Computed values

orthorhombic Y2Pd3Te3 [Imm2, No. 44]
functional: r2SCAN+rVV10
bulk modulus: 74 GPa

orthorhombic Ca2Co2GaSi3 [Amm2, No. 38]
functional: r²SCAN
bulk modulus: 97 GPa

cubic gadolinium diboride [Fd-3m, No. 227]
functional: r²SCAN
bulk modulus: 138 GPa

trigonal RbK3Pt2C4 [P3m1, No. 156]
functional: r2SCAN+rVV10
bulk modulus: 45 GPa

tetragonal Ti3ZnSb2 [P-4m2, No. 115]
functional: r²SCAN
bulk modulus: 111 GPa

tetragonal Ag2AuIn4Pb2 [I4/mmm, No. 139]
functional: r²SCAN
bulk modulus: 57 GPa

tetragonal RbAgPd2O4 [I4/mmm, No. 139]
functional: r²SCAN
bulk modulus: 110 GPa

tetragonal LaNiGa3 [I4mm, No. 107]
functional: r²SCAN
bulk modulus: 92 GPa

RbCuO2 [Cmcm], no spin
functional: r²SCAN
bulk modulus: 38 GPa

hexagonal LuZnGa [P63mc, No. 186]
functional: r²SCAN
bulk modulus: 87 GPa

hexagonal Mn2PdTe3 [P-6m2, No. 187]
functional: r2SCAN+rVV10
bulk modulus: 68 GPa

tetragonal V2OTe2 [I4/mmm, No. 139]
functional: r2SCAN+rVV10
bulk modulus: 40 GPa

GdScBe2Si2 [P-6m2]
functional: r²SCAN
bulk modulus: 99 GPa

rhombohedral Ti5Sb2S3 [R-3m, No. 166]
functional: PBE
bulk modulus: 115 GPa

hexagonal TiCrAlC [P-6m2, No. 187]
functional: r²SCAN
bulk modulus: 146 GPa

Dy4Ir7Sn6 [R-3m]
functional: r²SCAN
bulk modulus: 134 GPa